1. TiTaCN in R3m, no. 160: PBEsol energy of formation -1.25 eV per atom
2. tetragonal TiCaO3 perovskite: PBEsol (remark: doubtful: it includes the strain energy of another functional's geometry) energy of formation -3.25 eV per atom [experimental value: TiCaO3 (Pnma): formation enthalpy -1660.6 kJ/mol (298 K)]